PET-OMat-S (machine-learned potential) gives Ni3Pd3C2 (space group C2) a shear modulus (Hill average) of 50.43 GPa, a Young's modulus (Hill average) of 138.0 GPa, a highest zone-centre vibration of the computed cell of 612.3 cm⁻¹, an energy of mixing from Ni3C and Pd3C in the R-3c structure of 38.40 meV/atom, a Poisson's ratio (Hill average) of 0.368 and a longitudinal speed of sound in a polycrystal of 5.103 km/s.
MACE-MPA-0 (machine-learned potential) gives Sc2BiSbO8 (space group Immm) a shear modulus (Hill average) of 78.83 GPa, a Young's modulus (Hill average) of 203.4 GPa, a highest zone-centre vibration of the computed cell of 673.1 cm⁻¹, an energy of mixing from ScBiO4 and ScSbO4 in the Cmmm structure of -3.713 meV/atom, a Poisson's ratio (Hill average) of 0.290 and a longitudinal speed of sound in a polycrystal of 6.713 km/s.
r2SCAN predicts that Tl4STe (space group P-1) has a shear modulus (Hill average) of 7.96 GPa, a Young's modulus (Hill average) of 20.58 GPa, a Poisson's ratio (Hill average) of 0.293, a longitudinal speed of sound in a polycrystal of 1.852 km/s, a transverse speed of sound in a polycrystal of 1.002 km/s and an elastic Debye temperature of 102.6 K.
GFN1-xTB (tight binding) predicts that Sn2SiGe (space group P63mc) has a shear modulus (Hill average) of 23.88 GPa, a Young's modulus (Hill average) of 64.21 GPa, a highest zone-centre vibration of the computed cell of 388.6 cm⁻¹, an energy of mixing from SnGe and SnSi in the P63/mmc structure of -66.78 meV/atom, a Poisson's ratio (Hill average) of 0.345 and a Vickers hardness (empirical estimate) of 3.605 GPa.
SevenNet-l3i5 (machine-learned potential) predicts that Mg3Y3RhPd2 (space group P-62m) has a shear modulus (Hill average) of 17.96 GPa, a Young's modulus (Hill average) of 49.78 GPa, an elastic constant C11 of 94.15 GPa, an elastic constant C12 of 55.90 GPa, an elastic constant C13 of 67.66 GPa and an elastic constant C33 of 82.33 GPa.
PBEsol predicts that BeHg3Te4 (space group Amm2) has a shear modulus (Hill average) of 16.32 GPa, a Young's modulus (Hill average) of 43.60 GPa, a Poisson's ratio (Hill average) of 0.336, a longitudinal speed of sound in a polycrystal of 2.977 km/s, a transverse speed of sound in a polycrystal of 1.479 km/s and an elastic Debye temperature of 157.0 K.
MACE-MPA-0 (machine-learned potential) gives BaMgZnGa2 (space group I-4m2) a shear modulus (Hill average) of 22.19 GPa, a Young's modulus (Hill average) of 55.34 GPa, an elastic constant C11 of 64.88 GPa, an elastic constant C12 of 17.30 GPa, an elastic constant C13 of 28.55 GPa and an elastic constant C33 of 49.63 GPa.
SevenNet-l3i5 (machine-learned potential) predicts that Ti6In2O (space group Fm-3m) has a shear modulus (Hill average) of 38.99 GPa, a Young's modulus (Hill average) of 106.2 GPa, an elastic constant C11 of 164.5 GPa, an elastic constant C12 of 109.9 GPa, an elastic constant C44 of 49.50 GPa and a Poisson's ratio (Hill average) of 0.362.
MACE-MPA-0 (machine-learned potential) gives Pd6ZnIn5 (space group C2/m) a shear modulus (Hill average) of 22.81 GPa, a Young's modulus (Hill average) of 63.97 GPa, a Poisson's ratio (Hill average) of 0.402, a longitudinal speed of sound in a polycrystal of 3.699 km/s, a transverse speed of sound in a polycrystal of 1.494 km/s and an elastic Debye temperature of 194.7 K.
MACE-MPA-0 (machine-learned potential) gives HfTaVC2 (space group R3m) a shear modulus (Hill average) of 95.52 GPa, a Young's modulus (Hill average) of 250.4 GPa, an elastic constant C11 of 400.9 GPa, an elastic constant C12 of 119.0 GPa, an elastic constant C13 of 141.8 GPa and an elastic constant C33 of 380.0 GPa.
MACE-MPA-0 (machine-learned potential) predicts that Ta2Co5NiAl4 (space group I4/mmm) has a shear modulus (Hill average) of 81.04 GPa, a Young's modulus (Hill average) of 212.9 GPa, a highest zone-centre vibration of the computed cell of 347.7 cm⁻¹, an energy of mixing from TaCo3Al2 and TaNi3Al2 in the P4/mmm structure of 0.465 meV/atom, a Poisson's ratio (Hill average) of 0.314 and a longitudinal speed of sound in a polycrystal of 5.743 km/s.
PET-OMat-S (machine-learned potential) predicts that Zr2Ti2VN5 (space group I4mm) has a shear modulus (Hill average) of 132.7 GPa, a Young's modulus (Hill average) of 337.1 GPa, an elastic constant C11 of 426.0 GPa, an elastic constant C12 of 194.5 GPa, an elastic constant C13 of 126.4 GPa and an elastic constant C33 of 455.6 GPa.
r2SCAN gives Cd5HgSe6 (space group P31m) a shear modulus (Hill average) of 14.54 GPa, a Young's modulus (Hill average) of 39.85 GPa, an energy of mixing from CdSe and HgSe in the P63mc structure of 2.342 meV/atom, a Poisson's ratio (Hill average) of 0.371, a longitudinal speed of sound in a polycrystal of 3.466 km/s and a transverse speed of sound in a polycrystal of 1.571 km/s.
PET-MAD-S 1.6 (machine-learned potential) predicts that Ba2ZnAl (space group R3m) has a shear modulus (Hill average) of 6.25 GPa, a Young's modulus (Hill average) of 15.42 GPa, an elastic constant C11 of 33.31 GPa, an elastic constant C12 of 5.28 GPa, an elastic constant C13 of 1.94 GPa and an elastic constant C33 of 12.52 GPa.
EAM (force field) predicts that TaTi3Mo2 (space group P4/mmm) has a shear modulus (Hill average) of 65.27 GPa, a Young's modulus (Hill average) of 172.6 GPa, an elastic constant C11 of 234.4 GPa, an elastic constant C12 of 138.8 GPa, an elastic constant C13 of 135.2 GPa and an elastic constant C33 of 182.5 GPa.
PET-OMat-S (machine-learned potential) gives Ta8Ni3Pt (space group P422) a shear modulus (Hill average) of 80.72 GPa, a Young's modulus (Hill average) of 215.0 GPa, a highest zone-centre vibration of the computed cell of 335.0 cm⁻¹, an energy of mixing from Ta2Ni and Ta2Pt in the I4/mcm structure of -1.941 meV/atom, a Poisson's ratio (Hill average) of 0.332 and a longitudinal speed of sound in a polycrystal of 4.539 km/s.
PBEsol predicts that NaLi2AcP2 (space group P-3m1) has a shear modulus (Hill average) of 42.23 GPa, a Young's modulus (Hill average) of 100.0 GPa, an elastic constant C11 of 113.2 GPa and an elastic constant C12 of 25.46 GPa.
PET-OMat-S (machine-learned potential) predicts that CuNi2Au3Ag3In6 (space group R3) has a shear modulus (Hill average) of 17.45 GPa, a Young's modulus (Hill average) of 48.86 GPa, a highest zone-centre vibration of the computed cell of 188.6 cm⁻¹, an energy of mixing from NiAuAgIn2 and CuAuAgIn2 in the P3m1 structure of -3.216 meV/atom, a Poisson's ratio (Hill average) of 0.400 and a longitudinal speed of sound in a polycrystal of 3.237 km/s.
PBEsol gives Cs2KIrF6 (space group Fm-3m) a shear modulus (Hill average) of 15.98 GPa, a Young's modulus (Hill average) of 42.15 GPa, an elastic constant C11 of 81.58 GPa, an elastic constant C12 of 17.37 GPa and an elastic constant C44 of 9.61 GPa.
MACE-MPA-0 (machine-learned potential) gives Ga2Al3Sb2P3 (space group Cm) a shear modulus (Hill average) of 34.49 GPa, a Young's modulus (Hill average) of 89.25 GPa, a highest zone-centre vibration of the computed cell of 406.3 cm⁻¹, an energy of mixing from Ga2Al3Sb5 and Ga2Al3P5 in the Cm structure of 27.00 meV/atom, a Poisson's ratio (Hill average) of 0.294 and a Vickers hardness (empirical estimate) of 5.208 GPa.
HSE06 predicts that MgCd3Te2Se2 (space group Cmm2) has a shear modulus (Hill average) of 15.45 GPa, a Young's modulus (Hill average) of 41.50 GPa, an energy of mixing from MgCd3Te4 and MgCd3Se4 in the P-43m structure of 15.66 meV/atom, a Poisson's ratio (Hill average) of 0.343, a longitudinal speed of sound in a polycrystal of 3.559 km/s and a transverse speed of sound in a polycrystal of 1.738 km/s.
PET-OMat-S (machine-learned potential) gives Ru5Co7 (space group P-6m2) a shear modulus (Hill average) of 119.6 GPa, a Young's modulus (Hill average) of 303.0 GPa, an elastic constant C11 of 397.6 GPa, an elastic constant C12 of 146.6 GPa, an elastic constant C13 of 117.8 GPa and an elastic constant C33 of 392.2 GPa.
SevenNet-0 (machine-learned potential) gives Zr3SiO (space group Cmcm) a shear modulus (Hill average) of 58.78 GPa, a Young's modulus (Hill average) of 159.0 GPa and a Poisson's ratio (Hill average) of 0.352.
PET-OMat-S (machine-learned potential) gives PdNi3 (space group C2/m) a shear modulus (Hill average) of 75.98 GPa, a Young's modulus (Hill average) of 201.0 GPa, a Poisson's ratio (Hill average) of 0.323, a longitudinal speed of sound in a polycrystal of 5.459 km/s, a transverse speed of sound in a polycrystal of 2.792 km/s and an elastic Debye temperature of 406.4 K.